Computed values

Within LAK on r²SCAN geometries, an In atom (bonded to 5 O; 3.81 Å from the defect) at an O vacancy (charge +2; the missing O was bonded to 1 Ga and 2 Zn; nearest metals Zn at 2.0 Å, Zn at 2.0 Å, Ga at 2.6 Å, Ga at 2.9 Å and In at 3.7 Å) in InGaZnO4 with an amorphous structure (remark: such values missed their lab check, which had only other elements; a learned potential made the glass; includes a lasting rearrangement of the glass; the sign means little, as η is near 1) is found to have a nuclear quadrupole interaction constant C_Q(¹¹⁵In) of 233 MHz.